Computed values

When the reaction B-O + H2S → B-SH + H-O of one molecule with one B-O bond in BPSG with an atomic ratio B:P:Si = 3:2:14 (modeled as Si28B6P4O75) (at one 1.36 Å bond picked as typical, with the attacked B bonded to 3 O, and the leaving O to 1 B and 1 Si at an angle of 137° to the bond) is calculated with rev-vdW-DF2 on r²SCAN+rVV10 geometries (remark: barely checked against measurements; the glass is a bond-switching model; probably about 0.2 eV too low, to judge by coupled cluster on molecules; the attacked bond doesn't fully break), the reaction barrier measured from the free molecule and the empty glass is 1.93 eV and the reaction barrier measured from the molecule's most stable state beside the bond is 1.73 eV.
We ran r²SCAN on r²SCAN+rVV10 geometries on the reaction Si-Si + H2 → Si-H + H-Si of one molecule with one Si-Si bond in amorphous SiOₓ with x = 1.5 (modelled as Si44O66) (at one 2.34 Å bond picked as typical, with the attacked Si bonded to 2 O and 2 Si, and the leaving Si to 4 Si at angles of 96°, 97° and 104° to the bond) (remark: barely checked against measurements; the glass is a bond-switching model; other bonds change too; probably about 0.2 eV too low, to judge by coupled cluster on molecules) and found that its reaction barrier measured from the free molecule and the empty glass is 2.38 eV and its reaction barrier measured from the molecule's most stable state beside the bond is 1.95 eV.
When the reaction Si-O + H2S → Si-SH + H-O of one molecule with one Si-O bond in Si40O40N18C10H14 model of amorphous SiOCN with 11 at.% hydrogen (at one 1.63 Å bond picked for a low transition state, with the attacked Si bonded to 4 O, and the leaving O to 2 Si at an angle of 144° to the bond) is calculated with rev-vdW-DF2 on r²SCAN+rVV10 geometries (remark: barely checked against measurements; the glass is a bond-switching model; probably about 0.2 eV too low, to judge by coupled cluster on molecules), the reaction barrier measured from the free molecule and the empty glass is 0.86 eV and the reaction barrier measured from the molecule's most stable state beside the bond is 1.49 eV.
When the etch step (*N)SiF3 + HF(g) + H2O(g) → *NH + H2O(g) + SiF4(g) (HF breaking the last Si-N back bond, with H2O as the proton's relay; once the site has reacted with 2 HF) on a-Si3N4 surface at coverages of 4.3 nm⁻² for NH2 and 4.3 nm⁻² for NH (at the Si that starts bonded to F at 1.58, F at 1.58, F at 1.58 and N at 1.67 Å, whose 1.67 Å bond breaks, 1.16 nm² cell) is calculated with HSE06-D3(BJ)//r²SCAN+rVV10 (remark: r2SCAN+rVV10 missed its lab check on barriers; its edge-sharing tetrahedra may be unusually reactive; one patch of a glass that a learned potential made; one site of one small amorphous model; the surface is metastable, as it has a lower form), the TS energy relative to isolated reactants is 0.19 eV and the activation energy of the reverse reaction starting from the adsorbed products is 0.99 eV.
When the reaction Si-C + HCl → Si-Cl + H-C of one molecule with one Si-C bond in hydrogenated amorphous silicon carbide (SiC:H) with 42% H (modelled as Si40C44H60) (at one 1.92 Å bond picked as typical, with the attacked Si bonded to 4 C, and the leaving C to 2 H and 2 Si at angles of 103°, 109° and 120° to the bond) is calculated with r²SCAN+rVV10 (remark: barely checked against measurements; the glass is a bond-switching model; probably about 0.2 eV too low, to judge by coupled cluster on molecules), the reaction barrier measured from the free molecule and the empty glass is 2.81 eV and the reaction barrier measured from the molecule's most stable state beside the bond is 0.43 eV.
When the reaction Si-O + CH3OH → Si-OCH3 + H-O of one molecule with one Si-O bond in Si36O75H6 model of amorphous SiO2 with a 1:6 OH-to-Si ratio (lowest found in a search over such bonds) is calculated with r²SCAN on r²SCAN+rVV10 geometries (remark: barely checked against measurements; the glass is a bond-switching model; probably about 0.2 eV too low, to judge by coupled cluster on molecules), the reaction barrier measured from the free molecule and the empty glass is 0.45 eV.
We ran rev-vdW-DF2 on r²SCAN+rVV10 geometries on the reaction Ge-O + NH3 → Ge-NH2 + H-O of one molecule with one Ge-O bond in amorphous GeO2 (at one 1.75 Å bond picked for a low transition state, with the attacked Ge bonded to 4 O, and the leaving O to 2 Ge at an angle of 160° to the bond) (remark: barely checked against measurements; a learned potential made the glass; probably about 0.2 eV too low, to judge by coupled cluster on molecules; the product is barely a minimum) and found that its reaction barrier measured from the free molecule and the empty glass is -0.17 eV and its reaction barrier measured from the molecule's most stable state beside the bond is 0.92 eV.
We ran r²SCAN on r²SCAN+rVV10 geometries on the reaction Si-Si + CH3OH → Si-OCH3 + H-Si of one molecule with one Si-Si bond in a-Si:H supercell of composition H12Si108 (hydrogen atomic fraction 10%) (lowest found in a search over such bonds) (remark: barely checked against measurements; a learned potential made the glass; some cells of the glass have a lower form; probably about 0.2 eV too low, to judge by coupled cluster on molecules) and found that its reaction barrier measured from the free molecule and the empty glass is 0.93 eV.
When the reaction As-As + HCl → As-Cl + H-As of one molecule with one As-As bond in amorphous As2Se3 network (at one 2.53 Å bond picked for a low product, with the attacked As bonded to 2 Se and 1 As, and the leaving As to 1 Se and 2 As at angles of 85° and 95° to the bond) is calculated with r²SCAN+rVV10 (remark: barely checked against measurements; a learned potential made the glass; probably about 0.2 eV too low, to judge by coupled cluster on molecules), the reaction barrier measured from the free molecule and the empty glass is 1.41 eV and the reaction barrier measured from the molecule's most stable state beside the bond is 1.38 eV.
We ran r²SCAN+rVV10 on the reaction Mg-O + H2 → Mg-H + H-O of one molecule with one Mg-O bond in amorphous MgSiO3 network (at one 2.02 Å bond picked for a low product, with the attacked Mg bonded to 5 O, and the leaving O to 1 Si and 2 Mg at angles of 91° and 137° to the bond) (remark: barely checked against measurements; a learned potential made the glass; other bonds change too; probably about 0.2 eV too low, to judge by coupled cluster on molecules; the search is unsure in glasses with a metal; counted from a lower form of the glass) and found that its reaction barrier measured from the free molecule and the empty glass is 2.20 eV.
We ran r²SCAN+rVV10 on the etch step Cl(g) → Cl (on its neighbour Si), with the surface's Si-Si parted (the first reaction of Cl• near the C-Si back bond of (*Si)2CCl2; once the site has reacted with 1 Cl2; C in place of the reacting Si atom) on (2×1)-reconstructed Si(100) carrying one Cl on every dimer atom (1.18 nm² cell) (remark: this method missed its lab check on barriers; a lower path may exist; another bond may react more easily; includes the strain of a crowded layer; its electronic state is in doubt; semilocal DFT tends to lower or remove radicals' barriers; the etchant has already bound at the start; the path was followed in a higher electronic state; the saddle may be that of another motion; without the halogen atom's spin-orbit coupling) and found that its transition state energy with respect to the separated reactants is -0.24 eV.
When the reaction Si-H + NH3 → Si-NH2 + H2 of one molecule with one Si-H bond in Si-rich a-SiN:H with 13 at.% H (Si52N56H16 model) (at one 1.48 Å bond picked as typical, with the attacked Si bonded to H at 1.48, N at 1.75, N at 1.77 and Si at 2.41 Å, and the leaving H to 1 Si) is calculated with r²SCAN on r²SCAN+rVV10 geometries (remark: barely checked against measurements; the glass is a bond-switching model; probably about 0.2 eV too low, to judge by coupled cluster on molecules), the reaction barrier measured from the free molecule and the empty glass is 1.79 eV.
We ran rev-vdW-DF2 on r²SCAN+rVV10 geometries on the reaction Si-O + NH3 → Si-NH2 + H-O of one molecule with one Si-O bond in densified a-SiO2 (mean over 3 typical bonds) (remark: barely checked against measurements; the glass is a bond-switching model; probably about 0.2 eV too low, to judge by coupled cluster on molecules; at some sites the attacked bond doesn't fully break; at some sites a higher saddle may lie on the way) and found that its reaction barrier measured from the free molecule and the empty glass is 2.27 eV.
When the reaction Hf-O + H2 → Hf-H + H-O of one molecule with one Hf-O bond in amorphous Hf2Si2O5N2 network (lowest found in a search over such bonds) is calculated with rev-vdW-DF2 on r²SCAN+rVV10 geometries (remark: barely checked against measurements; a learned potential made the glass; probably about 0.2 eV too low, to judge by coupled cluster on molecules; the search is unsure in glasses with a metal; the attacked bond doesn't fully break; a higher saddle may lie on the way), the reaction barrier measured from the free molecule and the empty glass is 0.78 eV.
When the reaction Si-O + H2S → Si-SH + H-O of one molecule with one Si-O bond in organosilicate glass (SiCOH) with CH2 as a quarter of its bridges (modelled as Si32C16O48H32) (at one 1.63 Å bond picked for a low transition state, with the attacked Si bonded to 3 O and 1 C, and the leaving O to 2 Si at an angle of 138° to the bond) is calculated with r²SCAN on r²SCAN+rVV10 geometries (remark: barely checked against measurements; the glass is a bond-switching model; probably about 0.2 eV too low, to judge by coupled cluster on molecules), the reaction barrier measured from the free molecule and the empty glass is 1.81 eV and the reaction barrier measured from the molecule's most stable state beside the bond is 1.98 eV.
When the reaction Zn-O + H2S → Zn-SH + H-O of one molecule with one Zn-O bond in amorphous InGaZnO4 network (at one 1.97 Å bond picked for a low transition state and for a low product, with the attacked Zn bonded to 4 O, and the leaving O to 2 Zn and 2 In at angles of 84°, 113° and 166° to the bond) is calculated with PBE0-D3(BJ) on r²SCAN+rVV10 geometries (remark: barely checked against measurements; a learned potential made the glass; other bonds change too; probably about 0.2 eV too low, to judge by coupled cluster on molecules; the search is unsure in glasses with a metal; the attacked bond doesn't fully break), the reaction barrier measured from the free molecule and the empty glass is 1.15 eV.
When the reaction O-H* + MoCl5 → O-MoCl4* + HCl (first ligand exchange) on hydroxylated m-HfO2(-111) (2.3 terminal OH nm⁻², 2.3 bridging OH nm⁻²) (1.31 nm² cell) is calculated with HSE06-D3(BJ)//r²SCAN+rVV10 (remark: r2SCAN+rVV10 missed its lab check on barriers; a higher saddle may lie on the way; a lower path may exist), the E_TS relative to separated reactants is -1.90 eV and the reverse reaction barrier relative to the adsorbed product state is 1.27 eV.
When the ligand transfer F* + Al(CH3)3 → CH3* + AlF(CH3)2, which hands CH3 to a top In atom (originally bonded to 3 O and 3 F; already with 1 CH3 in place of as many F) on F-covered bixbyite In2O3(111) with 3.4 F atoms per nm² (1.78 nm² cell) is calculated with RPBE//r²SCAN+rVV10 (remark: r2SCAN+rVV10 missed its lab check on barriers; a higher saddle may lie on the way; other bonds change too; the barrier may be largely the molecule's release from another site), the transition state energy with respect to the separated reactants is 0.92 eV and the activation energy of the reverse reaction, measured from the adsorbed products is 2.25 eV.